Calculated properties

1. CsCrPuO6 [Imma]: r2SCAN+U density of states at the Fermi level 0.074 per eV per atom
2. Ti5NbZn4 [P4/mmm]: r2SCAN density of states at the Fermi level 0.52 per eV per atom
3. AuTe2F [Cm]: r2SCAN+rVV10 density of states at the Fermi level 0.033 per eV per atom
4. La8In [C2/m]: r2SCAN density of states at the Fermi level 1.32 per eV per atom
5. YRhGa [Pnma]: r2SCAN density of states at the Fermi level 0.57 per eV per atom
6. Ba5In6 [P-6m2]: r2SCAN density of states at the Fermi level 0.57 per eV per atom
7. La2RuIn3 [P63/mmc]: r2SCAN density of states at the Fermi level 0.31 per eV per atom
8. MgGa6Sn [Amm2]: r2SCAN density of states at the Fermi level 0.36 per eV per atom
9. LaMg5Cu2 [Immm]: r2SCAN density of states at the Fermi level 0.56 per eV per atom
10. La2PtIn8 [P4/mmm]: r2SCAN density of states at the Fermi level 0.37 per eV per atom
11. MgPt3B [R-3m]: r2SCAN density of states at the Fermi level 0.19 per eV per atom
12. LaMgPd6 [P4/mmm]: r2SCAN density of states at the Fermi level 0.70 per eV per atom
13. SrAuZn2In [I4mm]: r2SCAN density of states at the Fermi level 0.48 per eV per atom
14. Hf2NiSi2 [C2/m]: r2SCAN density of states at the Fermi level 0.56 per eV per atom
15. La5Si2Bi2 [Cmce]: r2SCAN+rVV10 density of states at the Fermi level 0.69 per eV per atom
16. Pt2InSb [P-6m2]: r2SCAN density of states at the Fermi level 0.36 per eV per atom